Calculated properties

* OsAl [Pm-3m], suspended 0.8 nm diameter [110]-oriented nanowire, 16-atom Al8Os8 repeat unit: DFT (r2SCAN) (remark: this method missed its lab check on elements' work functions; partly reconstructed from the ideal cut; magnetic here, unlike the bulk, perhaps spuriously) workfunction ϕ 4.31 eV
* iridium monosilicide [Pnma], isolated 1.94 nm thick (100) slab, slab of 21 atomic layers cleaved to leave Si 1.00 Å above the underlying Ir plane on each face: RPBE on rescaled r²SCAN geometries (remark: this method missed its lab check on elements' work functions) workfunction ϕ 4.81 eV